Calculated properties

We ran OFR2 on Y₃Tl in Pm3̄m and found that its density of states N(E) averaged over approximately E_F ± 0.2 eV is 1.498 states/eV per atom and its average Fermi velocity is 2.272 10⁵ m/s.
When Ti₂NbTe₄ in C2/m is calculated with SevenNet-l3i5 (machine-learned potential), the E_f is -0.6 eV atom⁻¹.
When HfTiCu in P4/nmm is calculated with r2SCAN, the cell volume per atom is 17 Å³ per atom.
We ran M06-SX on LiSbS₂ in Pnma and found that its threshold energy for strong absorption (10 per micrometer) is 3.058 eV, its R at 589 nm is 24.36 %, its n at 589 nm is 2.949, its absorption index k at 589 nm is 0.000, its n at 193 nm is 1.540 and its absorption index k at 193 nm is 2.043.
When BaAgF₆ in C2/m is calculated with r2SCAN, the density of states N(E) averaged over approximately E_F ± 0.2 eV is 0.403 states/eV per atom.
When MgPb₂Sn₂Se₅ in R3m is calculated with PET-OMAD-S (machine-learned potential), the shear modulus (VRH average) is 24.42 GPa, the Young's modulus (Voigt–Reuss–Hill average) is 63.27 GPa, the elastic tensor component C11 is 78.53 GPa, the elastic tensor component C12 is 30.77 GPa, the elastic tensor component C13 is 42.70 GPa and the elastic tensor component C33 is 75.76 GPa.
When CsIn₂P in I4₁/amd is calculated with SOGGA11 (remark: doubtful: it includes the strain energy of another functional's geometry), the E_f is 0.4 eV atom⁻¹.
When Hf₂Ir₂Co₂InPb in P4̄m2 is calculated with PBEsol, the R at 589 nm is 51.79 %, the n at 589 nm is 4.105, the absorption index k at 589 nm is 2.828, the n at 193 nm is 1.852 and the absorption index k at 193 nm is 2.442.
When ScGaN₂ in P3m1 is calculated with LDA, the m_e* is 0.23 m_0.
When beta-tellurium trioxide (-1.6% [0001] uniaxial strain) is calculated with r2SCAN, the directionally averaged hole effective mass (harmonic mean) is 2.915 m_0, the elastic strain energy is 1.998 meV atom⁻¹ and the applied uniaxial stress (σ > 0 for tension) is -3.410 GPa.
When RuAuF6 in P-31c is calculated with PBEsol, the E_f is -1.4 eV atom⁻¹.
When Pt₅Mn in P4/mmm is calculated with HSE06 (remark: not the ground state), the theoretical energy gap is 0.0 eV.
When Ni₂Ti₃Cu₃Al₂ in Pm is calculated with TM (remark: doubtful: it includes the strain energy of another functional's geometry), the E_f is -0.2 eV atom⁻¹.
When FeCu7 in I4/mmm is calculated with PBEsol, the elastic tensor component C13 is 148.4 GPa, the elastic tensor component C33 is 202.5 GPa, the elastic tensor component C44 is 101.0 GPa, the max. atomic spin moment m_s is 2.694 Bohr magnetons, the Poisson's ratio (Voigt–Reuss–Hill average) is 0.339 and the speed of sound (longitudinal, polycrystalline) is 5.211 km/s.
We ran r2SCAN on Ga₂Al₃PAs₄ in Imm2 and found that its E_f is -0.6 eV atom⁻¹.
When uranium disilicide (USi₂) in Cmmm is calculated with PBEsol, the E_f is -0.3 eV atom⁻¹. In the lab, USi2 (phase not stated) shows a formation enthalpy of -31 kcal/mol (298 K).